Task: estimate the HSE06 ΔSCF result for an O atom (bonded to 1 Si at 1.64 Å and 2 In at 2.13 to 2.34 Å; 2.8 Å from the defect's centre; 0.1 Å into the amorphous SiO2 from the interface) at an O vacancy with added NH (charge 0; 1.6 Å into the amorphous InGaZnO4 from the interface) in a stack of a-SiO₂-coated a-InGaZnO₄ (remark: atoms' shifts narrowly missed their lab check; one small model of the interface; includes this model's interface dipole).
Answer: core-level shift (CLS) of O 1s from its mean binding energy inside the pristine (defect-free) amorphous InGaZnO₄ 0.97 eV

Task: estimate the r2SCAN ΔSCF result for an O atom (neighbours Ga at 1.84 Å (which has 4 O), Ga at 1.91 Å (5 O), In at 2.37 Å (5 O), In at 2.39 Å (6 O); 3.91 Å from the defect) at an O vacancy holding one H (charge -1; as H on metal; the missing O was bonded to 2 In, 1 Ga and 1 Zn; nearest metals In at 1.7 Å, Zn at 2.2 Å, Ga at 2.3 Å, In at 3.1 Å and Ga at 3.4 Å) in amorphous In-Ga-Zn-O (In:Ga:Zn = 2:3:1) (remark: not checked against measurements; a learned potential made the glass; it may ionize in a larger cell; metals trap two of the electrons, and in HSE06 such forms are almost never as stable as charge +1; without the cell's charged background, about 0.2 eV higher per unit of positive charge).
Answer: XPS chemical shift ΔE_b of the O 1s level relative to its mean in the defect-free film 0.35 eV

Q: What does HSE06 ΔSCF on r2SCAN geometries give for tellurium substituting for oxygen in monoclinic Ga₂O₃ (charge +2, on the O site with 3 Ga at 1.84 to 1.94 Å, atom: O with 2 Ga at 1.93 to 2.08 Å and 1 Te at 2.04 Å, 2.0 Å from the defect) (remark: such values missed their lab check)?
A: The oxygen 1s core-electron binding energy minus its value at the same site in the defect-free lattice is 1.62 eV and the O 1s core-level binding energy shift relative to the average over O sites in the perfect crystal is 1.39 eV.

Q: What does HSE06 ΔSCF on r2SCAN geometries give for the complex formed by indium substituting for hafnium and copper in an interstitial position in monoclinic HfO₂ [P2₁/c, monoclinic] (charge 0, atom: O with 1 Cu at 2.05 Å, 3 Hf at 2.18 to 2.28 Å and 1 In at 2.31 Å, 2.1 Å from the defect) (remark: such values missed their lab check)?
A: The oxygen 1s core-electron binding energy minus its value at the same site in the defect-free lattice is 0.06 eV and the O 1s core-level binding energy shift relative to the average over O sites in the perfect crystal is 0.32 eV.

Q: What does HSE06 ΔSCF on r2SCAN geometries give for an O atom (of a hydroxyl; neighbours Ga at 1.92 Å (which has 4 O), In at 2.17 Å (5 O); H at 0.974 Å; 0.97 Å from the defect) at interstitial H (charge -1; as a hydroxyl; nearest metals Ga at 2.4 Å, In at 2.7 Å, In at 2.8 Å, Ga at 3.0 Å and Ga at 3.1 Å) in amorphous indium gallium oxide with an atomic In:Ga ratio of 1:1 (remark: a learned potential made the glass; it may ionize in a larger cell; metals trap two of the electrons, and in HSE06 such forms are almost never as stable as charge +1; without the cell's charged background, about 0.2 eV higher per unit of positive charge)?
A: The XPS chemical shift ΔE_b of the O 1s level relative to its mean in the defect-free film is 1.65 eV.

Q: What does PBEsol ΔSCF on r2SCAN geometries give for the complex formed by nitrogen substituting for oxygen and phosphorus substituting for silicon in zircon-type ZrSiO₄ (charge 0, atom: O with 1 P at 1.57 Å and 2 Zr at 2.21 to 2.31 Å, 1.6 Å from the defect) (remark: such values missed their lab check)?
A: The change in oxygen 1s binding energy from its perfect-crystal value is 0.60 eV.

Task: estimate the HSE06 ΔSCF result for an O atom (bonded to 2 Al at 1.83 to 1.89 Å and 1 Ga at 1.91 Å; 2.5 Å from the defect's centre; 1.0 Å into the amorphous Al2O3 from the interface at the Ga face (0001) of Al0.25Ga0.75N) at an O vacancy (charge 0; 3.0 Å into the amorphous Al2O3 from the interface at the Ga face (0001) of Al0.25Ga0.75N) in a stack of Al₀.₂₅Ga₀.₇₅N(0001)–Al₂O₃ interface structure (remark: atoms' shifts narrowly missed their lab check; one small model of the interface; the glass has partly ordered).
Answer: core-level shift (CLS) of O 1s from its mean binding energy inside the pristine (defect-free) amorphous Al₂O₃ -0.91 eV

Q: What does HSE06 ΔSCF give for an O atom (bonded to 1 S at 1.61 Å and 2 Ga at 1.96 to 2.05 Å; bonded to the added S; 2.5 Å into the amorphous InGaZnO4 from the interface) at an O vacancy with added S (charge +6; 2.3 Å into the amorphous InGaZnO4 from the interface) in a stack of amorphous Al2O3 on amorphous InGaZnO4 (remark: atoms' shifts narrowly missed their lab check; one small model of the interface; includes a wider rearrangement of the stack; an unsure alignment; atoms move off their sites; the passivant doesn't stay bonded at the defect)?
A: The O 1s core-level shift relative to the same atom in the defect-free structure is 3.17 eV.

Task: estimate the r2SCAN ΔSCF result for an O atom (neighbours Zn at 1.96 Å (which has 4 O), Zn at 1.97 Å (3 O), Zn at 2.06 Å (5 O), In at 2.18 Å (4 O); 2.49 Å from the defect) at an O vacancy holding one H (charge -1; as H on metal; the missing O was bonded to 1 In and 3 Zn; nearest metals In at 1.7 Å, Zn at 1.9 Å, Zn at 2.0 Å, Zn at 2.2 Å and Zn at 3.1 Å) in amorphous indium zinc oxide with an atomic In:Zn ratio of 1:3 (remark: not checked against measurements; a learned potential made the glass; it may ionize in a larger cell; metals trap two of the electrons, and in HSE06 such forms are almost never as stable as charge +1; without the cell's charged background, about 0.2 eV higher per unit of positive charge).
Answer: XPS chemical shift ΔE_b of the O 1s level relative to its mean in the defect-free film -0.36 eV

Q: What does LAK ΔSCF on r2SCAN geometries give for an O atom (neighbours Zn at 1.86 Å (which has 2 O), Zn at 1.90 Å (4 O), Zn at 2.05 Å (4 O), Zn at 2.10 Å (4 O); 2.67 Å from the defect) at an O vacancy (charge 0; the missing O was bonded to 1 Ga and 3 Zn; nearest metals Zn at 1.4 Å, Ga at 1.7 Å, Zn at 2.5 Å, Zn at 2.7 Å and Zn at 2.8 Å) in amorphous Ga-Zn oxide (Ga:Zn = 1:2) (remark: not checked against measurements; a learned potential made the glass)?
A: The XPS chemical shift ΔE_b of the O 1s level relative to its mean in the defect-free film is -0.18 eV.

Task: estimate the r2SCAN ΔSCF result for an O atom (neighbours In at 2.09 Å (which has 4 O), In at 2.14 Å (5 O), In at 2.19 Å (5 O), In at 2.29 Å (6 O); 2.28 Å from the defect) at an O vacancy (charge +2; the missing O was bonded to 4 In; nearest metals In at 2.2 Å, In at 2.4 Å, In at 2.5 Å, In at 2.7 Å and In at 3.6 Å) in amorphous In-Ga-Zn-O (In:Ga:Zn = 4:1:1) (remark: not checked against measurements; a learned potential made the glass; without the cell's charged background, about 0.2 eV higher per unit of positive charge).
Answer: XPS chemical shift ΔE_b of the O 1s level relative to its mean in the defect-free film 0.99 eV

Task: estimate the HSE06 ΔSCF result for an O atom (bonded to 4 Zr at 2.04 to 2.30 Å; 2.4 Å from the defect's centre; 6.0 Å into the amorphous ZrO2 from the other interface) at an O vacancy (charge +1; spin moment 1 μB; 5.7 Å into the amorphous ZrO2 from the interface) in a stack of amorphous ZrO2 on amorphous Al2O3 (remark: atoms' shifts narrowly missed their lab check; one small model of the interface; the mean of any spin-split line).
Answer: O 1s core-level shift relative to the same atom in the defect-free structure 0.45 eV

Q: What does r2SCAN ΔSCF give for the O atom (of those within 4 Å) whose 1s level changes most at an O vacancy holding one H (charge -1; with two electrons trapped on metals) in amorphous InGaZnO₄ (remark: not checked against measurements; a learned potential made the glass; without the cell's charged background, about 0.2 eV higher per unit of positive charge; most sites may ionize in a larger cell; some sites aren't minima in HSE06; some sites include a lasting rearrangement of the glass; most sites are probably less stable than at charge +1)?
A: The O 1s core-level shift (CLS) averaged over the 7 sites with 2 In, 1 Ga and 1 Zn as bonded neighbours, referenced to the mean O binding energy in the defect-free film is 0.17 eV, the mean core-level binding-energy shift ΔE_B of O 1s (4 sites bonded to 2 In and 2 Zn, zero at the O average of the defect-free film) is -0.49 eV, the O 1s core-level shift (CLS) averaged over the 7 sites with 1 In, 1 Ga and 1 Zn as bonded neighbours, referenced to the mean O binding energy in the defect-free film is -0.37 eV, the O 1s core-level shift (CLS) averaged over the 5 sites with 1 In, 1 Ga and 2 Zn as bonded neighbours, referenced to the mean O binding energy in the defect-free film is 0.06 eV and the mean core-level binding-energy shift ΔE_B of O 1s (6 sites bonded to 1 In and 3 Zn, zero at the O average of the defect-free film) is -0.81 eV.

Task: estimate the PBEsol ΔSCF on HSE06 geometries result for an O atom (bonded to 2 Si at 1.72 to 1.77 Å and 1 Hf at 2.49 Å; 2.3 Å from the defect's centre; 0.6 Å into the amorphous HfO2 from the interface) at an O vacancy (charge 0; 1.0 Å into the amorphous HfO2 from the interface) in a stack of HfO₂/Si(001) (remark: atoms' shifts narrowly missed their lab check; one small model of the interface).
Answer: O 1s core-level shift relative to the same atom in the defect-free structure -0.07 eV, initial-state contribution to the O 1s core-level shift relative to the same atom without the defect 0.17 eV and contribution of final-state screening to the oxygen 1s XPS shift compared with the same atom without the defect -0.24 eV

Task: estimate the LAK ΔSCF on r2SCAN geometries result for an O atom (neighbours Zn at 1.94 Å (which has 5 O), In at 1.98 Å (6 O), In at 2.03 Å (6 O); 2.8 Å from the defect) at interstitial H (charge -1; as H on metal; nearest metals Ga at 1.6 Å, Zn at 1.9 Å, Zn at 3.1 Å, In at 3.2 Å and In at 3.3 Å) in amorphous In-Ga-Zn-O (In:Ga:Zn = 2:1:3) (remark: not checked against measurements; a learned potential made the glass; usually not the lowest form at this charge; includes a lasting rearrangement of the glass; without the cell's charged background, about 0.2 eV higher per unit of positive charge).
Answer: XPS chemical shift ΔE_b of the O 1s level relative to its mean in the defect-free film -0.72 eV

Q: What does HSE06 ΔSCF on r2SCAN+rVV10 geometries give for an O atom (in C11H19O2Ti; bonded to C and Ti) of the adsorbed product of the step O-Ti(C5Me5)(OMe)2* + H2O → O-Ti(C5Me5)(OH)(OMe)* + MeOH (earlier: Ti(C5Me5)(OMe)3 binds at O-H and loses OMe as MeOH) on hydroxylated anatase TiO₂(001) at a terminal OH coverage of 4.7 nm⁻² (θ = 0.78 nm⁻²) (remark: not checked against measurements; the real surface's full reconstruction is left out; the product may have lower forms)?
A: The core-level O 1s binding-energy shift (relative to O bonded to C and Ti in gaseous Ti(C5Me5)(OMe)3) is 0.73 eV.

Task: estimate the HSE06 ΔSCF on r2SCAN+rVV10 geometries result for a surface O atom (bonded to 5 La; 3.3 Å below the adsorbate-free surface's top heavy atom) beside the adsorbed product of the step O-Zr(NEtMe)3* + H2O → O-Zr(NEtMe)2(OH)* + HNEtMe (earlier: Zr(NEtMe)4 binds at O-H and loses NEtMe as HNEtMe) on hydroxylated hexagonal La₂O₃(0001) (10.0 OH/nm²) (θ = 0.83 nm⁻²) (remark: its lab check passed, but had no case like this; one of several forms of this termination; the surface is metastable, as it has a lower form; the substrate's O line converged slowly; the product may have lower forms; a little less sure, as it converged slowly).
Answer: O 1s BE shift from the substrate signal -0.44 eV

Task: estimate the PBEsol ΔSCF on HSE06 geometries result for an O atom (bonded to 3 Hf at 2.04 to 2.36 Å; 4.7 Å from the defect's centre; 3.3 Å into the amorphous HfO2 from the other interface) at an O vacancy (charge 0; 4.1 Å into the amorphous HfO2 from the interface) in a stack of amorphous HfO2 on amorphous Al2O3 (remark: atoms' shifts narrowly missed their lab check; one small model of the interface).
Answer: O 1s core-level shift relative to the same atom in the defect-free structure -0.06 eV, initial-state contribution to the O 1s core-level shift relative to the same atom without the defect -0.01 eV and contribution of final-state screening to the oxygen 1s XPS shift compared with the same atom without the defect -0.05 eV

Task: estimate the HSE06 ΔSCF on r2SCAN geometries result for an O atom (of a hydroxyl; neighbours Ga at 2.02 Å (which has 5 O), In at 2.17 Å (6 O), Zn at 2.23 Å (4 O); H at 0.969 Å; 0.97 Å from the defect) at interstitial H (charge -1; as a hydroxyl; nearest metals Ga at 2.5 Å, Zn at 2.7 Å, In at 2.7 Å, Ga at 3.0 Å and In at 3.0 Å) in amorphous In-Ga-Zn-O (In:Ga:Zn = 1:4:1) (remark: a learned potential made the glass; it may ionize in a larger cell; metals trap two of the electrons, and in HSE06 such forms are almost never as stable as charge +1; includes a lasting rearrangement of the glass; without the cell's charged background, about 0.2 eV higher per unit of positive charge).
Answer: XPS chemical shift ΔE_b of the O 1s level relative to its mean in the defect-free film 1.56 eV

Task: estimate the r2SCAN ΔSCF on HSE06 geometries result for an O atom (bonded to 3 Al at 1.73 to 1.94 Å; 2.1 Å from the defect's centre; 2.4 Å into the amorphous Al2O3 from the interface) at an O vacancy (charge +2; 1.9 Å into the amorphous Al2O3 from the interface) in a stack of non-crystalline Al₂O₃ on (001)-oriented In₂O₃ in the bixbyite structure (remark: atoms' shifts narrowly missed their lab check; one small model of the interface; includes a wider rearrangement of the stack).
Answer: O 1s core-level shift relative to the same atom in the defect-free structure 0.56 eV

Task: estimate the r2SCAN ΔSCF on HSE06+D3(BJ) geometries result for an O atom (bonded to 4 Hf at 2.07 to 2.44 Å; 5.1 Å from the defect's centre; 3.0 Å into the amorphous HfO2 from the interface) at an O vacancy (charge 0; 6.4 Å into the amorphous HfO2 from the interface) in a stack of single-layer WSe₂ with an amorphous HfO₂ overlayer (remark: atoms' shifts narrowly missed their lab check; one small model of the interface).
Answer: O 1s core-level shift relative to the same atom in the defect-free structure -0.04 eV

Q: What does HSE06 ΔSCF on r2SCAN geometries give for the complex formed by calcium substituting for yttrium and fluorine substituting for oxygen in cubic Y₂O₃ (charge 0, on the Y site with 6 O at 2.28 Å, atom: O with 3 Y at 2.22 to 2.30 Å and 1 Ca at 2.35 Å, 2.3 Å from the defect) (remark: such values missed their lab check)?
A: The change in oxygen 1s binding energy from its perfect-crystal value is -0.31 eV.

Q: What does PBEsol ΔSCF on r2SCAN geometries give for an O atom (bonded to 1 Si at 1.57 Å and 1 Mg at 1.84 Å with an angle of 123°; bonded to the added Mg; 4.6 Å into the amorphous SiO2 from the electrode's outer plane) at Mg on Si's site (3.2 Å into the amorphous SiO2 from the electrode's outer plane) in a stack of Mo(110)/a-SiO₂/Mo(110) MIM structure with 1.8 added oxygen atoms per nm² (remark: atoms' shifts narrowly missed their lab check; one small model of the interface; the stack has a lower, rebuilt form; includes a wider rearrangement of the stack; the shift's zero is unsure by a few tenths of an eV)?
A: The shift in the oxygen 1s core-electron binding energy from its mean between 3 and 5.5 Å from the metal in defect-free amorphous SiO₂ is -1.71 eV, the O 1s binding-energy shift excluding final-state screening, referenced to the average 3 to 5.5 Å from the metal in amorphous SiO₂ without the defect is -1.80 eV and the final-state relaxation contribution to the O 1s BE shift relative to the average for atoms 3 to 5.5 Å from the metal in pristine amorphous SiO₂ is 0.09 eV.

Q: What does PBEsol ΔSCF on r2SCAN geometries give for B on Mg's site next to B on Mg's site in MgO [Fm-3m] (charge +2, atom: O with 1 B at 1.38 Å and 3 Mg at 2.07 to 2.15 Å, 1.4 Å from the defect) (remark: such values missed their lab check)?
A: The change in oxygen 1s binding energy from its perfect-crystal value is 2.12 eV.

Q: What does HSE06 ΔSCF on r2SCAN geometries give for an O atom (of a hydroxyl; neighbours Ga at 2.09 Å (which has 5 O), In at 2.23 Å (5 O), In at 2.35 Å (6 O); H at 1.007 Å; 1.01 Å from the defect) at interstitial H (charge +1; as a hydroxyl; nearest metals Ga at 2.3 Å, In at 2.4 Å, In at 2.6 Å, Ga at 2.7 Å and In at 2.9 Å) in amorphous indium gallium oxide with an atomic In:Ga ratio of 1:2 (remark: a learned potential made the glass; without the cell's charged background, about 0.2 eV higher per unit of positive charge)?
A: The XPS chemical shift ΔE_b of the O 1s level relative to its mean in the defect-free film is 0.59 eV.

Task: estimate the HSE06 ΔSCF on r2SCAN+rVV10 geometries result for an O atom (in Cl2MoO2; bonded to Mo, and to Sn of the surface) of reacted MoO2Cl2 (turned into Cl2FMoO2 (with F from the slab, on F and Sn)) on fluorinated (110)-oriented rutile SnO₂ with surface F densities of 4.7 nm⁻² (terminal) and 4.7 nm⁻² (bridging) (θ = 0.78 nm⁻²) (remark: not checked against measurements; other products may be lower).
Answer: O 1s binding energy minus that of O bonded to Mo in gaseous MoO₂Cl₂ -1.26 eV

Task: estimate the PBEsol ΔSCF on HSE06 geometries result for an O atom (bonded to 1 Si at 1.59 Å and 1 La at 2.25 Å with an angle of 143°; 3.7 Å from the defect's centre; 0.6 Å into the amorphous SiO2 from the SiO2/HfO2 interface nearest the channel's upper face) at an O vacancy with added H (charge +1; at the SiO2/HfO2 interface nearest the channel's upper face) in a stack of HfO₂/SiO₂/Si(001) stack with La doping in the dielectric (remark: atoms' shifts narrowly missed their lab check; one small model of the interface; includes a wider rearrangement of the stack; atoms move off their sites).
Answer: O 1s core-level shift relative to the same atom in the defect-free structure -1.95 eV, initial-state contribution to the O 1s core-level shift relative to the same atom without the defect -1.69 eV and contribution of final-state screening to the oxygen 1s XPS shift compared with the same atom without the defect -0.26 eV

Q: What does HSE06 ΔSCF give for an O atom (bonded to 2 Si at 1.63 to 1.64 Å with an angle of 143°; 4.3 Å from the defect's centre; 0.6 Å into the amorphous SiO2 from the Si0.75Ge0.25/SiO2 interface at the channel's upper face) at a Si vacancy with added H (charge 0; spin moment 1 μB; 2.7 Å into the Si0.75Ge0.25 from the Si0.75Ge0.25/SiO2 interface at the channel's upper face) in a stack of HfO2/SiO2 on Si0.75Ge0.25(001) strained to Si (remark: atoms' shifts narrowly missed their lab check; one small model of the interface; the alloy is an ordered stand-in; the mean of any spin-split line)?
A: The O 1s BE shift vs. the mean BE inside defect-free a-SiO₂ on the channel's top surface is -0.67 eV.

Task: estimate the PBEsol ΔSCF on HSE06+D3(BJ) geometries result for an O atom (bonded to 1 H at 1.38 Å and 1 Si at 1.55 Å with an angle of 134°; 0.0 Å from the defect's centre; 1.5 Å into the amorphous SiO2 from the interface) at an O dangling bond (backed by one Si) (charge -1; 1.5 Å into the amorphous SiO2 from the interface) in a stack of single-layer MoS₂ with an amorphous SiO₂ overlayer (remark: atoms' shifts narrowly missed their lab check; one small model of the interface).
Answer: core-level shift (CLS) of O 1s from its mean binding energy inside the pristine (defect-free) amorphous SiO₂ -3.94 eV, initial-state O 1s CLS vs. the mean line of the defect-free a-SiO₂ interior -3.22 eV and core-hole screening part of the oxygen 1s XPS peak shift from the mean position inside the defect-free amorphous SiO₂ layer -0.72 eV

Task: estimate the LAK ΔSCF on r2SCAN geometries result for an O atom (neighbours In at 2.17 Å (which has 4 O), In at 2.18 Å (5 O), In at 2.19 Å (6 O), In at 2.33 Å (6 O); 3.61 Å from the defect) at an O vacancy holding two H (charge 0; as two H on metals; the missing O was bonded to 2 In and 1 Zn; nearest metals Zn at 1.9 Å, In at 2.2 Å, In at 2.4 Å, Zn at 3.2 Å and In at 3.4 Å) in amorphous indium zinc oxide with an atomic In:Zn ratio of 5:1 (remark: not checked against measurements; a learned potential made the glass; the structure isn't a minimum in HSE06).
Answer: XPS chemical shift ΔE_b of the O 1s level relative to its mean in the defect-free film 0.13 eV

Q: What does HSE06 ΔSCF give for an O atom (bonded to 1 Si at 1.60 Å and 1 Sb at 1.94 Å with an angle of 149°; bonded to the added Sb; 1.9 Å into the amorphous SiO2 from the interface) at a Si dangling bond (backed by two O and one Si) with Sb in place of the Si (charge 0; 1.7 Å into the amorphous SiO2 from the interface) in a stack of SiO₂/Si(110) (remark: atoms' shifts narrowly missed their lab check; one small model of the interface)?
A: The core-level shift (CLS) of O 1s from its mean binding energy inside the pristine (defect-free) amorphous SiO₂ is -1.67 eV.

Task: estimate the HSE06 ΔSCF on r2SCAN geometries result for Y on Hf's site next to interstitial H in HfZrO4 [Pc] (polar orthorhombic phase, Hf and Zr in alternate (001) planes, charge 0, atom: O with 1 H at 0.98 Å, 1 Hf at 2.13 Å, 1 Zr at 2.31 Å and 1 Y at 2.34 Å, 1.0 Å from the defect) (remark: such values missed their lab check).
Answer: oxygen 1s core-electron binding energy minus its value at the same site in the defect-free lattice 2.31 eV and O 1s core-level binding energy shift relative to the average over O sites in the perfect crystal 2.07 eV